## amorphous SiO2 network averaging 1/6 OH group per Si atom (model stoichiometry Si36O75H6), reaction Si-O + H2 → Si-H + H-O of one molecule with one Si-O bond, at one 1.63 Å bond picked for a low transition state, with the attacked Si bonded to 4 O, and the leaving O to 2 Si at an angle of 138° to the bond, in the product
r²SCAN+rVV10 results
remark: the glass is a bond-switching model
Si–O distance (attacked atom to leaving atom): 2.53 Å
Si–H attack distance (target atom to the attacking atom of the molecule): 1.46 Å
d(H_attacking–H_transferred): 2.41 Å
distance d(O–H) between the leaving and transferred atoms: 0.97 Å

## OSG network (SiCOH) of composition Si22C22O33H66 with as many CH3 groups as silicon atoms, reaction Si-O + H2 → Si-H + H-O of one molecule with one Si-O bond, at one 1.63 Å bond picked as typical, with the attacked Si bonded to 3 O and 1 C, and the leaving O to 2 Si at an angle of 133° to the bond, in the product
r²SCAN+rVV10 results
remark: the glass is a bond-switching model
Si–O distance (attacked atom to leaving atom): 3.18 Å
Si–H attack distance (target atom to the attacking atom of the molecule): 1.47 Å
d(H_attacking–H_transferred): 2.85 Å
distance d(O–H) between the leaving and transferred atoms: 0.97 Å

## Zn2SiO4 (amorphous), reaction Si-O + H2O → Si-OH + H-O of one molecule with one Si-O bond, at one 1.65 Å bond picked as typical, with the attacked Si bonded to 4 O, and the leaving O to 1 Si and 2 Zn at angles of 117° and 134° to the bond, with the molecule beside it, before it reacts
r²SCAN+rVV10 results
remark: a learned potential made the glass; other bonds change too
Si–O distance (attacked atom to leaving atom): 1.65 Å
r(Si_attacked–O_molecule): 4.75 Å
distance of the transferred hydrogen atom from the molecule's oxygen atom: 1.04 Å
distance d(O–H) between the leaving and transferred atoms: 3.78 Å

## CH2-bridged OSG (SiCOH) with CH2 at 25% of the bridging sites (modeled as Si32C16O48H32), reaction Si-O + H2 → Si-H + H-O of one molecule with one Si-O bond, at one 1.63 Å bond picked for a low transition state, with the attacked Si bonded to 3 O and 1 C, and the leaving O to 2 Si at an angle of 138° to the bond, with the molecule beside it, before it reacts
r²SCAN+rVV10 results
remark: the glass is a bond-switching model
Si–O distance (attacked atom to leaving atom): 1.63 Å
Si–H attack distance (target atom to the attacking atom of the molecule): 4.33 Å
d(H_attacking–H_transferred): 0.75 Å
distance d(O–H) between the leaving and transferred atoms: 3.21 Å

## Y2Si2O7 (amorphous), reaction Si-O + H2O → Si-OH + H-O of one molecule with one Si-O bond, at one 1.57 Å bond picked for a low transition state, with the attacked Si bonded to 4 O, and the leaving O to 1 Si and 1 Y at an angle of 139° to the bond, in the product
r²SCAN+rVV10 results
remark: a learned potential made the glass; other bonds change too; the attacked bond doesn't fully break
Si–O distance (attacked atom to leaving atom): 1.70 Å
r(Si_attacked–O_molecule): 1.78 Å
distance of the transferred hydrogen atom from the molecule's oxygen atom: 2.70 Å
distance d(O–H) between the leaving and transferred atoms: 1.02 Å

## porous organosilica glass (SiCOH) with Me/Si = 2/3 (simulation cell: Si27C18O45H54), reaction Si-O + HBr → Si-Br + H-O of one molecule with one Si-O bond, at one 1.62 Å bond picked as typical, with the attacked Si bonded to 3 O and 1 C, and the leaving O to 2 Si at an angle of 141° to the bond, with the molecule beside it, before it reacts
r²SCAN+rVV10 results
remark: the glass is a bond-switching model
Si–O distance (attacked atom to leaving atom): 1.64 Å
r(Si_attacked–Br_molecule): 4.29 Å
distance of the transferred hydrogen atom from the molecule's bromine atom: 1.44 Å
distance d(O–H) between the leaving and transferred atoms: 1.97 Å

## CaMgSi2O6 (amorphous), reaction Si-O + H2O → Si-OH + H-O of one molecule with one Si-O bond, at one 1.68 Å bond picked as typical, with the attacked Si bonded to 4 O, and the leaving O to 2 Si and 1 Ca at angles of 89° and 124° to the bond, in the product
r²SCAN+rVV10 results
remark: a learned potential made the glass; other bonds change too
Si–O distance (attacked atom to leaving atom): 3.22 Å
r(Si_attacked–O_molecule): 1.68 Å
distance of the transferred hydrogen atom from the molecule's oxygen atom: 2.65 Å
distance d(O–H) between the leaving and transferred atoms: 0.98 Å

## amorphous Si40O70 cell representing SiOₓ at x = 1.75, reaction Si-O + NH3 → Si-NH2 + H-O of one molecule with one Si-O bond, at one 1.63 Å bond picked for a low transition state, with the attacked Si bonded to 4 O, and the leaving O to 2 Si at an angle of 137° to the bond, with the molecule beside it, before it reacts
r²SCAN+rVV10 results
remark: the glass is a bond-switching model
Si–O distance (attacked atom to leaving atom): 1.72 Å
r(Si_attacked–N_molecule): 1.95 Å
distance of the transferred hydrogen atom from the molecule's nitrogen atom: 1.02 Å
distance d(O–H) between the leaving and transferred atoms: 2.39 Å